Relaxed structures from a DFT study of Te on Ge's site in GeSi3 (P-4m2)

They can include metastable forms and reference structures, such as a clean host or a free molecule. Learned potentials proposed many of the starting structures, and made any amorphous part.

A periodic cell (Ge11Si36Te, charge -2), relaxed in r2SCAN with forces of up to 0.15 eV/Å left:
48
Lattice="-3.8855 -7.7711 -5.4926 3.8855 -7.7711 5.4926 -7.7711 3.8855 5.4926" pbc="T T T"
Te -3.9 -7.764 -5.448
Si -5.831 -5.803 -2.697
Si -1.902 -5.811 -2.688
Si -1.976 -11.689 -1.428
Si -5.813 -7.768 -1.405
Si -1.897 -7.769 -1.414
Si -5.814 -3.874 -1.39
Si -1.964 -3.853 -1.412
Ge -3.886 -11.659 0.017
Ge -0.047 -11.662 -0.038
Ge -3.844 -7.766 0.011
Ge -7.745 -3.88 0.036
Ge -3.874 -3.882 0.029
Si -3.866 -9.726 1.412
Si -0.005 -9.743 1.373
Si -7.767 -5.84 1.409
Si -3.864 -5.819 1.412
Si -0.001 -5.814 1.373
Si -3.88 -1.952 1.422
Si -7.78 -1.923 1.408
Si 0.017 -13.416 1.531
Si 0.009 -2.134 1.529
Si -5.821 -9.689 2.712
Si -5.813 -5.82 2.747
Si -5.824 -1.951 2.747
Si -1.915 -9.727 2.758
Si -9.677 -5.851 2.792
Si -1.91 -5.826 2.758
Si -1.954 -1.961 2.79
Si 0.982 -7.77 3.366
Si -5.661 -11.65 3.95
Si -5.861 -7.77 4.074
Si -1.91 -7.776 4.078
Si -5.815 -3.883 4.07
Si -1.94 -3.897 4.099
Si -5.84 0.004 4.058
Ge -3.897 -7.775 5.46
Ge 0.008 -7.779 5.548
Ge -7.728 -3.891 5.515
Ge -3.881 -3.896 5.507
Ge -7.793 -0.003 5.455
Ge -3.886 -0.002 5.481
Si -3.903 -5.851 6.875
Si 0.017 -5.816 6.912
Si -3.891 -1.937 6.876
Si -5.845 -5.875 8.177
Si -1.938 -5.838 8.202
Si -5.836 -1.888 8.169

A periodic cell (Ge11Si36Te, charge -1, atomic moments summing to 0.2 μB), relaxed in r2SCAN with forces of up to 0.21 eV/Å left:
48
Lattice="-3.8855 -7.7711 -5.4926 3.8855 -7.7711 5.4926 -7.7711 3.8855 5.4926" pbc="T T T"
Si -5.829 -5.811 -2.704
Si -1.959 -11.685 -1.424
Si -5.808 -7.77 -1.401
Si -1.916 -7.773 -1.402
Si -5.815 -3.871 -1.391
Si -1.952 -3.857 -1.411
Ge -3.878 -11.661 0.009
Ge -0.03 -11.649 -0.036
Ge -3.857 -7.768 0.016
Ge -7.747 -3.883 0.04
Ge -3.871 -3.881 0.021
Si -3.863 -9.726 1.407
Si -0.005 -9.725 1.382
Si -7.756 -5.845 1.406
Si -3.862 -5.822 1.411
Si 0 -5.827 1.382
Si -7.77 -1.923 1.407
Si -3.877 -1.949 1.422
Si 0.024 -13.44 1.513
Si 0.017 -2.107 1.507
Si -5.82 -9.689 2.719
Si -5.809 -5.825 2.747
Si -5.821 -1.945 2.747
Si -1.919 -9.72 2.758
Si -9.672 -5.846 2.783
Si -1.915 -5.832 2.76
Si -1.95 -1.957 2.785
Si -9.669 -1.933 2.799
Si 0.992 -7.766 3.393
Si -5.689 -11.653 3.985
Si -5.846 -7.77 4.08
Si -1.929 -7.775 4.086
Si -5.827 -3.882 4.069
Si -1.938 -3.9 4.101
Si -5.827 0.003 4.066
Ge -3.899 -7.773 5.471
Te 3.815 -7.764 5.497
Ge -7.743 -3.888 5.503
Ge -3.888 -3.893 5.494
Ge -7.781 -0.014 5.456
Ge -3.879 -0.002 5.481
Ge -0.024 -7.779 5.551
Si -3.896 -5.843 6.876
Si 0.02 -5.82 6.906
Si -3.885 -1.94 6.874
Si -5.841 -5.877 8.179
Si -1.936 -5.843 8.207
Si -5.833 -1.883 8.169

A periodic cell (Ge11Si36Te), relaxed in r2SCAN with forces of up to 0.23 eV/Å left:
48
Lattice="-3.8855 -7.7711 -5.4926 3.8855 -7.7711 5.4926 -7.7711 3.8855 5.4926" pbc="T T T"
Si -5.826 -5.818 -2.713
Si -1.95 -11.682 -1.422
Si -5.802 -7.771 -1.398
Si -1.931 -7.778 -1.387
Si -5.813 -3.87 -1.396
Si -1.943 -3.859 -1.407
Ge -3.874 -11.662 0.003
Ge -3.869 -7.77 0.023
Ge -7.742 -3.885 0.045
Ge -3.871 -3.88 0.018
Si -3.86 -9.727 1.403
Si -0.003 -9.715 1.391
Si -7.748 -5.85 1.403
Si -3.861 -5.826 1.411
Si -0.001 -5.839 1.39
Si -7.761 -1.921 1.406
Si -3.875 -1.943 1.422
Si 0.034 -13.467 1.493
Si 0.031 -2.078 1.481
Si -5.821 -9.69 2.728
Si -5.808 -5.829 2.747
Si -5.818 -1.942 2.747
Si -1.922 -9.712 2.758
Si -9.665 -5.841 2.778
Si -1.918 -5.838 2.761
Si -1.943 -1.95 2.775
Si -9.665 -1.939 2.797
Si 1.005 -7.762 3.421
Si -5.712 -11.657 4.024
Si -5.836 -7.769 4.087
Si -1.947 -7.775 4.094
Si -5.834 -3.883 4.069
Si -1.937 -3.901 4.099
Si -5.816 0.001 4.071
Te 3.76 -7.763 5.449
Ge -7.792 -7.756 5.457
Ge -3.904 -7.772 5.48
Ge -7.751 -3.89 5.495
Ge -3.893 -3.887 5.486
Ge -7.769 -0.023 5.458
Ge -3.873 -0.001 5.478
Ge -0.054 -7.776 5.554
Si -3.891 -5.836 6.875
Si 0.019 -5.82 6.903
Si -3.88 -1.939 6.873
Si -5.838 -5.879 8.181
Si -1.937 -5.846 8.213
Si -5.83 -1.877 8.167

A periodic cell (Ge11Si36Te, charge -1, net moment 1 μB), relaxed in HSE06:
48
Lattice="-3.8855 -7.7711 -5.4926 3.8855 -7.7711 5.4926 -7.7711 3.8855 5.4926" pbc="T T T"
Si -5.825 -5.817 -2.717
Si -1.964 -11.68 -1.421
Si -5.805 -7.769 -1.401
Si -1.909 -7.775 -1.389
Si -5.814 -3.877 -1.4
Si -1.95 -3.861 -1.405
Ge -3.885 -11.657 0.009
Ge -0.035 -11.66 -0.037
Ge -3.857 -7.772 0.018
Ge -7.744 -3.881 0.033
Ge -3.875 -3.885 0.018
Si -3.863 -9.727 1.414
Si 0.006 -9.734 1.385
Si -7.759 -5.843 1.402
Si -3.859 -5.825 1.41
Si 0.005 -5.819 1.383
Si -3.877 -1.95 1.417
Si -7.772 -1.923 1.406
Si 0.034 -13.46 1.5
Si 0.023 -2.087 1.497
Si -5.825 -9.692 2.724
Si -5.812 -5.826 2.743
Si -5.821 -1.946 2.746
Si -1.912 -9.716 2.758
Si -9.673 -5.842 2.785
Si -1.911 -5.838 2.76
Si -1.947 -1.952 2.776
Si -9.669 -1.937 2.803
Si 1.003 -7.767 3.398
Si -5.704 -11.652 4.001
Si -5.849 -7.769 4.084
Si -1.929 -7.777 4.096
Si -5.828 -3.884 4.07
Si -1.941 -3.897 4.094
Si -5.826 0.004 4.067
Ge -3.901 -7.773 5.473
Ge -0.018 -7.777 5.549
Te 3.778 -7.762 5.472
Ge -7.735 -3.89 5.515
Ge -3.888 -3.89 5.493
Ge -7.779 -0.003 5.458
Ge -3.878 -0.003 5.479
Si -3.896 -5.842 6.873
Si 0.014 -5.816 6.905
Si -3.885 -1.939 6.874
Si -5.834 -5.878 8.187
Si -1.941 -5.837 8.211
Si -5.83 -1.882 8.175

A periodic cell (Ge11Si36Te, charge -2), relaxed in HSE06 with forces of up to 0.15 eV/Å left:
48
Lattice="-3.8855 -7.7711 -5.4926 3.8855 -7.7711 5.4926 -7.7711 3.8855 5.4926" pbc="T T T"
Si -5.83 -5.812 -2.715
Si -1.902 -5.81 -2.683
Si -1.982 -11.687 -1.421
Si -5.805 -7.764 -1.401
Si -1.891 -7.769 -1.404
Si -5.81 -3.88 -1.404
Si -1.96 -3.856 -1.402
Ge -3.895 -11.655 0.02
Ge -0.054 -11.676 -0.038
Ge -3.839 -7.768 0.016
Ge -7.731 -3.873 0.03
Ge -3.879 -3.884 0.021
Si 0.009 -9.752 1.374
Si -3.868 -9.725 1.422
Si -7.773 -5.839 1.399
Si -3.862 -5.818 1.411
Si 0.008 -5.805 1.375
Si -3.881 -1.958 1.42
Si -7.784 -1.918 1.408
Si 0.026 -13.438 1.521
Si 0.014 -2.113 1.527
Si -5.828 -9.691 2.719
Si -5.819 -5.824 2.74
Si -5.827 -1.952 2.748
Si -1.905 -9.721 2.755
Si -9.676 -5.851 2.796
Si -1.906 -5.833 2.757
Si -1.954 -1.953 2.785
Si 0.997 -7.772 3.376
Si -5.665 -11.646 3.968
Si -5.866 -7.769 4.08
Si -1.906 -7.778 4.09
Si -5.821 -3.888 4.07
Si -1.943 -3.894 4.092
Si -5.843 0.006 4.062
Ge -3.898 -7.774 5.457
Ge 0.016 -7.784 5.55
Te 3.821 -7.762 5.5
Ge -7.725 -3.89 5.526
Ge -3.883 -3.896 5.5
Ge -7.792 0.012 5.461
Ge -3.885 -0.004 5.476
Si -3.903 -5.852 6.869
Si 0.006 -5.817 6.91
Si -3.89 -1.94 6.871
Si -5.835 -5.879 8.186
Si -1.947 -5.83 8.208
Si -5.83 -1.887 8.176

A periodic cell (Ge11Si36Te, charge -1, net moment 1 μB), relaxed in DD-RSH-CAM:
48
Lattice="-3.8855 -7.7711 -5.4926 3.8855 -7.7711 5.4926 -7.7711 3.8855 5.4926" pbc="T T T"
Si -5.823 -5.818 -2.717
Si -1.966 -11.677 -1.427
Si -5.805 -7.769 -1.406
Si -1.907 -7.776 -1.389
Si -5.816 -3.877 -1.405
Si -1.953 -3.864 -1.411
Ge -3.885 -11.656 0.01
Ge -0.034 -11.661 -0.039
Ge -3.857 -7.772 0.021
Ge -7.748 -3.882 0.035
Ge -3.877 -3.885 0.019
Si -3.862 -9.727 1.421
Si 0.007 -9.738 1.389
Si -7.759 -5.845 1.406
Si -3.857 -5.825 1.416
Si 0.005 -5.816 1.386
Si -3.877 -1.952 1.422
Si -7.772 -1.923 1.41
Si 0.034 -13.465 1.5
Si 0.024 -2.08 1.493
Si -5.826 -9.693 2.727
Si -5.81 -5.825 2.743
Si -5.821 -1.947 2.745
Si -1.91 -9.716 2.76
Si -9.673 -5.839 2.783
Si -1.909 -5.838 2.763
Si -9.669 -1.941 2.803
Si -1.945 -1.949 2.775
Si 1.007 -7.766 3.397
Si -5.716 -11.653 4.004
Si -5.847 -7.768 4.078
Si -1.926 -7.777 4.095
Si -5.828 -3.884 4.064
Si -1.939 -3.896 4.088
Si -5.825 0.003 4.061
Ge -3.899 -7.773 5.473
Te 3.756 -7.761 5.463
Ge -7.732 -3.89 5.519
Ge -3.888 -3.889 5.491
Ge -7.779 -0.002 5.455
Ge -3.878 -0.003 5.479
Ge -0.013 -7.776 5.555
Si -3.895 -5.841 6.875
Si 0.014 -5.813 6.913
Si -3.884 -1.939 6.877
Si -5.831 -5.878 8.189
Si -1.943 -5.837 8.213
Si -5.828 -1.879 8.175

A periodic cell (Ge11Si36Te, charge -2), relaxed in DD-RSH-CAM:
48
Lattice="-3.8855 -7.7711 -5.4926 3.8855 -7.7711 5.4926 -7.7711 3.8855 5.4926" pbc="T T T"
Si -5.829 -5.812 -2.708
Si -1.902 -5.82 -2.686
Si -1.982 -11.68 -1.432
Si -5.807 -7.766 -1.405
Si -1.886 -7.772 -1.4
Si -5.817 -3.879 -1.404
Si -1.966 -3.861 -1.414
Ge -3.892 -11.655 0.019
Ge -0.051 -11.673 -0.043
Ge -3.84 -7.769 0.017
Ge -7.745 -3.878 0.033
Ge -3.881 -3.886 0.022
Si 0.004 -9.754 1.379
Si -3.864 -9.727 1.425
Si -7.768 -5.841 1.408
Si -3.858 -5.82 1.416
Si 0.004 -5.802 1.378
Si -3.881 -1.958 1.423
Si -7.782 -1.921 1.41
Si 0.024 -13.436 1.522
Si 0.012 -2.113 1.521
Si -5.826 -9.691 2.719
Si -5.813 -5.82 2.741
Si -5.826 -1.952 2.745
Si -1.906 -9.722 2.761
Si -9.677 -5.843 2.79
Si -1.905 -5.832 2.762
Si -1.954 -1.952 2.784
Si 0.999 -7.771 3.373
Si -5.679 -11.65 3.964
Si -5.863 -7.767 4.071
Si -1.907 -7.777 4.088
Si -5.819 -3.884 4.063
Si -1.941 -3.893 4.088
Si -5.841 0.003 4.053
Ge -3.898 -7.774 5.46
Te 3.825 -7.761 5.512
Ge -7.716 -3.891 5.531
Ge -3.883 -3.893 5.5
Ge -7.794 0.008 5.452
Ge -3.887 -0.002 5.478
Ge 0.017 -7.78 5.553
Si -3.902 -5.849 6.873
Si 0.01 -5.812 6.916
Si -3.89 -1.937 6.876
Si -5.835 -5.878 8.185
Si -1.946 -5.834 8.206
Si -5.831 -1.885 8.174
